compound & system & method & remark & result \\
\hline
the aqueous cleavage of the Si-O bond of Si(OH)2F-OSiH3 (a cluster model of SiO2) by H3PO4 & 1 further explicit water, etchant at 1 mol/L, associative path & r2SCAN-D4/SMD//B3LYP-D4 & this method missed its lab check & G(reactant complex) − G(separated reactants) at 25 °C 6.2 kJ/mol; Gibbs free energy change at 25 °C from the separated reactants to transition state 1 (Si-O bond-forming step) 26.8 kJ/mol; Gibbs free energy of the first intermediate (adduct) relative to the separated reactants at 25 °C 17.1 kJ/mol; ΔG of TS2 vs. separated reactants (H transfer, 25 °C) 50.1 kJ/mol; free energy of intermediate 2 (an adduct) with respect to the isolated reactants at 25 °C 49.1 kJ/mol; ΔG of the product complex vs. separated reactants (25 °C) 22.7 kJ/mol \\
aqueous-phase Si–N bond cleavage of Si(OSiH₃)₂(NH₂)–NHSiH₃ (silicon oxynitride cluster) by OH⁻ in the presence of N(CH₃)₄⁺ & 3 further explicit waters, etchant at 1 mol/L, its parts already together, associative path & ωB97M-V/C-PCM//B3LYP-D4 & this method missed its lab check & G(reactant complex) − G(separated reactants) at 25 °C 30.8 kJ/mol; Gibbs free energy change at 25 °C from the separated reactants to transition state 1 (Si-O bond-forming step) 45.6 kJ/mol; free energy of the adduct intermediate relative to the isolated reactants at 25 °C -1.8 kJ/mol; Gibbs free energy ΔG at 25 °C of the second transition state, involving cleavage of the Si–N bond and 2 hydrogen transfers, referenced to infinitely separated reactants 26.4 kJ/mol; ΔG of the product complex vs. separated reactants (25 °C) -41.0 kJ/mol \\
Si–N bond cleavage by aqueous H₂PO₄⁻ in the silicon nitride cluster model Si(NHSiH₃)F₂-NHSiH₃ & 3 further explicit waters, etchant at 1 mol/L, associative path & PBE0-D3(BJ)/SMD//B3LYP-D4 & this method missed its lab check & G(reactant complex) − G(separated reactants) at 25 °C 12.6 kJ/mol; Gibbs free energy change at 25 °C from the separated reactants to transition state 1 (Si-O bond-forming step) 39.1 kJ/mol; Gibbs free energy of the first intermediate (adduct) relative to the separated reactants at 25 °C 4.4 kJ/mol; ΔG(TS2, 2 H transfers) vs. separated reactants at 25 °C 21.2 kJ/mol; free energy of intermediate 2 (an adduct) with respect to the isolated reactants at 25 °C -3.7 kJ/mol; Gibbs free energy change from the isolated reactants to transition state 3 (silicon–nitrogen bond scission) at 25 °C 6.0 kJ/mol \\
the aqueous oxidation of the Zn-Te bond of Zn(OH)(H2O)2-TeH (a cluster model of ZnTe) by H2O2 & 3 further explicit waters, etchant at 1 mol/L, multistep oxidation & ωB97M-V/C-PCM//B3LYP-D4 & this method missed its lab check; includes the metal's uptake of water; the metal may hold too few waters & G(reactant complex) − G(separated reactants) at 25 °C -19.0 kJ/mol; ΔG at 25 °C from the separated reactants to the first transition state (Zn–O bond formation with hydrogen transfer) 26.0 kJ/mol; intermediate free energy referenced to the free reactants (bond not yet broken, entering group other than water bonded to the metal, 25 °C) -8.1 kJ/mol; ΔG of the product complex vs. separated reactants (25 °C) -192.0 kJ/mol \\
the aqueous cleavage of the Si-H bond of SiH(GeH3)(OH)-H (a cluster model of SiGe) by HF2⁻ & 3 further explicit waters, etchant at 1 mol/L, associative path & LC-ωPBE-D3(BJ)/SMD//B3LYP-D4 & this method missed its lab check & G(reactant complex) − G(separated reactants) at 25 °C 23.5 kJ/mol; Gibbs free energy change at 25 °C from the separated reactants to transition state 1 (Si-F bond-forming step) 61.3 kJ/mol; free energy of the adduct intermediate relative to the isolated reactants at 25 °C 31.1 kJ/mol; Gibbs free energy ΔG at 25 °C of the second transition state, in which the Si–H bond breaks and hydrogen is transferred, referenced to infinitely separated reactants 63.0 kJ/mol; ΔG of the product complex vs. separated reactants (25 °C) -77.4 kJ/mol \\
breaking of the Si-O bond in a cluster model of SiO₂, Si(OSiH₃)(OH)₂-OSiH₃, on reaction with OH⁻ in the aqueous phase & 4 further explicit waters, etchant at 1 mol/L, associative path & LC-ωPBE-D3(BJ)/SMD//B3LYP-D4 & this method missed its lab check & G(reactant complex) − G(separated reactants) at 25 °C -20.5 kJ/mol; ΔG at 25 °C from the separated reactants to the first transition state (Si–O bond formation with hydrogen transfer) 49.4 kJ/mol; free energy of the adduct intermediate relative to the isolated reactants at 25 °C 4.2 kJ/mol; free energy of the second transition state (Si–O bond breaking) relative to the isolated reactants at 25 °C 30.5 kJ/mol; ΔG of the product complex vs. separated reactants (25 °C) -10.9 kJ/mol \\
Si–N bond cleavage by aqueous HF₂⁻ in the silicon nitride cluster model Si(OH)₃-NH₂ & 1 further explicit water, etchant at 1 mol/L, associative path & ωB97M-V/C-PCM//B3LYP-D4 & this method missed its lab check; with so few waters the separated reactants lie too high, so the etchant seems too reactive & G(reactant complex) − G(separated reactants) at 25 °C 6.6 kJ/mol; ΔG at 25 °C from the separated reactants to the first transition state (Si–F bond formation with hydrogen transfer) 52.9 kJ/mol; Gibbs free energy of the first intermediate (adduct) relative to the separated reactants at 25 °C 27.4 kJ/mol; ΔG(TS2, 2 H transfers) vs. separated reactants at 25 °C 48.7 kJ/mol; free energy of intermediate 2 (an adduct) with respect to the isolated reactants at 25 °C -11.2 kJ/mol; Gibbs free energy change from the isolated reactants to transition state 3 (silicon–nitrogen bond scission) at 25 °C -5.7 kJ/mol \\
aqueous cleavage of the Si-Si bond of Si(OH)3-SiH2BH3⁻ (a cluster model of boron-doped silicon) by water & 3 further explicit waters, in pure water, associative path & ωB97M-V/SMD//B3LYP-D4 & this method missed its lab check & G(reactant complex) − G(separated reactants) at 25 °C 10.4 kJ/mol; Gibbs free energy of the first transition state (Si-O bond formation and 2 H transfers) relative to the separated reactants at 25 °C 112.4 kJ/mol; free energy of the adduct intermediate relative to the isolated reactants at 25 °C 109.1 kJ/mol; Gibbs free energy of TS2 (Si–Si cleavage and H transfer) relative to the separated reactants at 25 °C 159.7 kJ/mol; ΔG of the product complex vs. separated reactants (25 °C) -99.9 kJ/mol \\
breaking of the Ge-Si bond in a cluster model of SiGe, GeH₂(OH)-SiH₃, on reaction with NH₂O⁻ in the aqueous phase & 3 further explicit waters, etchant at 1 mol/L, associative path & PBE0-D3(BJ)/SMD//B3LYP-D4 & this method missed its lab check & G(reactant complex) − G(separated reactants) at 25 °C 5.6 kJ/mol; ΔG at 25 °C from the separated reactants to the first transition state (Ge–O bond formation with hydrogen transfer) 23.6 kJ/mol; Gibbs free energy of the first intermediate (adduct) relative to the separated reactants at 25 °C 9.0 kJ/mol; free energy of the second transition state (Ge–Si bond breaking) relative to the isolated reactants at 25 °C 85.6 kJ/mol; relative Gibbs energy ΔG of INT2 (bond cleaved, incoming group bound to the central atom, 25 °C, separated reactants as zero) 71.4 kJ/mol; relative Gibbs energy of the third transition state (hydrogen transfer, 25 °C, separated reactants = 0) 82.0 kJ/mol \\
breaking of the Si-O bond in a cluster model of SiO₂, Si(OSiH₃)₂(OH)-OH, on reaction with H₂PO₄⁻ in the aqueous phase & 3 further explicit waters, etchant at 1 mol/L, associative path & ωB97M-V/SMD//B3LYP-D4 & this method missed its lab check & G(reactant complex) − G(separated reactants) at 25 °C 9.7 kJ/mol; Gibbs free energy change at 25 °C from the separated reactants to transition state 1 (Si-O bond-forming step) 32.7 kJ/mol; Gibbs free energy of the first intermediate (adduct) relative to the separated reactants at 25 °C 30.4 kJ/mol; ΔG of TS2 vs. separated reactants (H transfer, 25 °C) 47.0 kJ/mol; free energy of intermediate 2 (an adduct) with respect to the isolated reactants at 25 °C 43.2 kJ/mol; Gibbs free energy change from the isolated reactants to transition state 3 (silicon–oxygen bond scission) at 25 °C 44.3 kJ/mol \\
Si-Ge bond-breaking step in wet etching of SiGe (modeled by the SiH₂(GeH₃)-GeH₃ cluster) by liquid water & 4 further explicit waters, in pure water, direct path with no adduct & PBE0-D3(BJ)/SMD//B3LYP-D4 & this method missed its lab check & G(reactant complex) − G(separated reactants) at 25 °C 21.3 kJ/mol; free energy of TS1 with respect to the isolated reactants at 25 °C (Si–O bond forming, Si–Ge bond breaking, hydrogen transfer) 123.9 kJ/mol; ΔG(separated reactants → intermediate) at 25 °C, with the bond cleaved and a new substituent on the central atom 94.5 kJ/mol; ΔG(TS2, 2 H transfers) vs. separated reactants at 25 °C 98.8 kJ/mol; ΔG of the product complex vs. separated reactants (25 °C) -14.0 kJ/mol \\
Ge(OH)₃-GeH₃ germanium cluster model with its Ge-Ge bond oxidized by peroxyacetic acid and HF in aqueous solution & 3 further explicit waters, etchant at 1 mol/L, its parts already together, multistep oxidation & PBE0-D3(BJ)/SMD//B3LYP-D4 & this method missed its lab check & G(reactant complex) − G(separated reactants) at 25 °C 11.5 kJ/mol; Gibbs free energy change at 25 °C from the separated reactants to transition state 1 (Ge-F bond-forming step) 52.6 kJ/mol; Gibbs free energy of the first intermediate (adduct) relative to the separated reactants at 25 °C 15.9 kJ/mol; ΔG(TS2, 3 H transfers) vs. separated reactants at 25 °C 61.1 kJ/mol; free energy of intermediate 2 (an adduct) with respect to the isolated reactants at 25 °C 56.0 kJ/mol; ΔG(isolated reactants → TS3) at 25 °C with the Ge-O bond forming in TS3 87.0 kJ/mol \\
aqueous Ga(OH)₂(H₂O)-NHGa(OH)₂(H₂O) + H₂SO₄ reaction (Ga–N cleavage, GaN cluster model) & 3 further explicit waters, etchant at 1 mol/L, its parts already together, a path on which the metal first binds the new group & LC-ωPBE-D3(BJ)/SMD//B3LYP-D4 & this method missed its lab check; includes the metal's uptake of water; the metal may hold too few waters; forms with a further bridge, which can be much lower, were left out & G(reactant complex) − G(separated reactants) at 25 °C -49.9 kJ/mol; Gibbs free energy change at 25 °C from the separated reactants to transition state 1 (Ga-O bond-forming step) -31.3 kJ/mol; intermediate free energy referenced to the free reactants (bond not yet broken, entering group other than water bonded to the metal, 25 °C) -73.0 kJ/mol; ΔG of the product complex vs. separated reactants (25 °C) -82.3 kJ/mol \\
the aqueous cleavage of the Si-N bond of Si(OH)3-NH2 (a cluster model of silicon nitride) by HF & 4 further explicit waters, etchant at 1 mol/L, associative path & ωB97M-V/C-PCM//B3LYP-D4 & this method missed its lab check & G(reactant complex) − G(separated reactants) at 25 °C 3.3 kJ/mol; Gibbs free energy change at 25 °C from the separated reactants to transition state 1 (Si-F bond-forming step) 14.4 kJ/mol; free energy of the adduct intermediate relative to the isolated reactants at 25 °C -41.3 kJ/mol; free energy of the second transition state (Si–N bond breaking) relative to the isolated reactants at 25 °C -28.5 kJ/mol; ΔG of the product complex vs. separated reactants (25 °C) -42.5 kJ/mol \\
aqueous cleavage of the Ge-Ge bond of Ge(OGeH3)2(GeH3)-GeH3 (a cluster model of germanium under its native oxide) by HF & 3 further explicit waters, etchant at 1 mol/L, associative path & ωB97M-V/C-PCM//B3LYP-D4 & this method missed its lab check & G(reactant complex) − G(separated reactants) at 25 °C 32.6 kJ/mol; Gibbs free energy of the first transition state (Ge-F bond formation and 2 H transfers) relative to the separated reactants at 25 °C 71.7 kJ/mol; Gibbs free energy of the first intermediate (adduct) relative to the separated reactants at 25 °C 65.6 kJ/mol; relative Gibbs energy ΔG of INT2 (bond cleaved, incoming group bound to the central atom, 25 °C, separated reactants as zero) 125.8 kJ/mol; relative Gibbs energy of the third transition state (hydrogen transfer, 25 °C, separated reactants = 0) 121.4 kJ/mol; ΔG of the product complex vs. separated reactants (25 °C) 7.6 kJ/mol \\
Si–N bond cleavage in Si(CH₃)₃-NHSiH₃ (SiCN cluster model) by HF with HCl in aqueous solution & 3 further explicit waters, etchant at 1 mol/L, its parts already together, direct path with no adduct & ωB97M-V/C-PCM//B3LYP-D4 & this method missed its lab check & G(reactant complex) − G(separated reactants) at 25 °C -17.5 kJ/mol; ΔG(TS) vs. isolated reactants at 25 °C (Si–F formation, Si–N scission, 2 H transfers) 21.1 kJ/mol; ΔG of the product complex vs. separated reactants (25 °C) -69.8 kJ/mol \\
B(NH₂)₂–NHB(NH₂)₂ cluster model of boron nitride with its B–N bond cleaved by F⁻ in aqueous solution & 3 further explicit waters, etchant at 1 mol/L, associative path & ωB97M-V/C-PCM//B3LYP-D4 & this method missed its lab check & G(reactant complex) − G(separated reactants) at 25 °C 39.8 kJ/mol; Gibbs free energy change at 25 °C from the separated reactants to transition state 1 (B-F bond-forming step) 104.8 kJ/mol; Gibbs free energy of the first intermediate (adduct) relative to the separated reactants at 25 °C 79.0 kJ/mol; ΔG of TS2 vs. separated reactants (H transfer, 25 °C) 109.6 kJ/mol; free energy of intermediate 2 (an adduct) with respect to the isolated reactants at 25 °C 106.9 kJ/mol; Gibbs free energy change from the isolated reactants to transition state 3 (boron–nitrogen bond scission) at 25 °C 129.2 kJ/mol \\
aqueous Ge(SiH₃)(OH)₂-SiH₃ + HF reaction (Ge–Si cleavage, SiGe cluster model) & 1 further explicit water, etchant at 1 mol/L, direct path with no adduct & r2SCAN-D4/SMD//B3LYP-D4 & this method missed its lab check & G(reactant complex) − G(separated reactants) at 25 °C 11.0 kJ/mol; Gibbs energy at 25 °C of the activated complex (forming Ge···F, breaking Ge···Si, transfer of H) minus that of the isolated reactants 168.5 kJ/mol; ΔG of the product complex vs. separated reactants (25 °C) -23.7 kJ/mol \\
the aqueous cleavage of the Si-O bond of Si(OSiH3)(CH3)2-OSiH3 (a cluster model of a low-k organosilicate) by F⁻ with NH4⁺ & 3 further explicit waters, etchant at 1 mol/L, its parts already together, associative path & r2SCAN-D4/SMD//B3LYP-D4 & this method missed its lab check & G(reactant complex) − G(separated reactants) at 25 °C 34.5 kJ/mol; Gibbs free energy change at 25 °C from the separated reactants to transition state 1 (Si-F bond-forming step) 63.8 kJ/mol; free energy of the adduct intermediate relative to the isolated reactants at 25 °C 61.0 kJ/mol; free energy of the second transition state (Si–O bond breaking) relative to the isolated reactants at 25 °C 75.9 kJ/mol; ΔG of the product complex vs. separated reactants (25 °C) 46.1 kJ/mol \\
the aqueous cleavage of the Hf-O bond of Hf(OH)3-OHf(OH)3 (a cluster model of HfO2) by H3PO4 & 6 further explicit waters, etchant at 1 mol/L, a path on which the metal first binds the new group & ωB97M-V/C-PCM//B3LYP-D4 & this method missed its lab check; includes the metal's uptake of water; the metal may hold too few waters; forms with a further bridge, which can be much lower, were left out & G(reactant complex) − G(separated reactants) at 25 °C -171.1 kJ/mol; Gibbs free energy change at 25 °C from the separated reactants to transition state 1 (Hf-O bond-forming step) -144.9 kJ/mol; intermediate free energy referenced to the free reactants (bond not yet broken, entering group other than water bonded to the metal, 25 °C) -205.2 kJ/mol; ΔG of the product complex vs. separated reactants (25 °C) -193.1 kJ/mol \\
aqueous InF₂(H₂O)-NHIn(OH)₂(H₂O) + H₃PO₄ reaction (In–N cleavage, InN cluster model) & 3 further explicit waters, etchant at 1 mol/L, a path on which the metal first binds the new group & PBE0-D3(BJ)/SMD//B3LYP-D4 & this method missed its lab check; includes the metal's uptake of water; the metal may hold too few waters; forms with a further bridge, which can be much lower, were left out & G(reactant complex) − G(separated reactants) at 25 °C -80.9 kJ/mol; Gibbs free energy change at 25 °C from the separated reactants to transition state 1 (In-O bond-forming step) -64.1 kJ/mol; intermediate free energy referenced to the free reactants (bond not yet broken, entering group other than water bonded to the metal, 25 °C) -87.9 kJ/mol; free energy of the second transition state (In–N bond breaking and hydrogen transfer) with respect to the isolated reactants at 25 °C -18.8 kJ/mol; ΔG of the product complex vs. separated reactants (25 °C) -110.3 kJ/mol \\
the aqueous cleavage of the Si-Si bond of SiH3-SiH3 (a cluster model of silicon) by HF & 1 further explicit water, etchant at 1 mol/L, direct path with no adduct & ωB97M-V/SMD//B3LYP-D4 & this method missed its lab check & G(reactant complex) − G(separated reactants) at 25 °C 26.8 kJ/mol; ΔG of the product complex vs. separated reactants (25 °C) -70.8 kJ/mol \\
the aqueous cleavage of the Si-H bond of Si(OH)3-H by acid hydrolysis with H3O⁺ & 3 further explicit waters, etchant at 1 mol/L, associative path & DLPNO-CCSD(T)/CBS//B3LYP-D4 plus ωB97M-V/SMD solvation & this method missed its lab check; probably too high, as the hydronium must stay beside the bond & G(reactant complex) − G(separated reactants) at 25 °C 30.9 kJ/mol; Gibbs free energy of the first intermediate (adduct) relative to the separated reactants at 25 °C 65.3 kJ/mol; free energy of intermediate 2 (an adduct) with respect to the isolated reactants at 25 °C 69.9 kJ/mol; Gibbs energy of the third transition state relative to the separated reactants (Si-H breaks and 2 H transfers, 25 °C) 127.7 kJ/mol \\
Mo-O bond-breaking step in wet etching of MoO₃ (modeled by the MoO₂(OH)-OMoO₂OH cluster) by liquid water & 6 further explicit waters, in pure water, hydrolysis & r2SCAN-D4/SMD//B3LYP-D4 & this method missed its lab check; includes the metal's uptake of water; the metal may hold too few waters; forms with a further bridge, which can be much lower, were left out & G(reactant complex) − G(separated reactants) at 25 °C -36.0 kJ/mol; activation free energy ΔG‡ for breaking the Mo-O bond at 25 °C (referenced to infinitely separated reactants) 15.3 kJ/mol; ΔG of the product complex vs. separated reactants (25 °C) -19.4 kJ/mol \\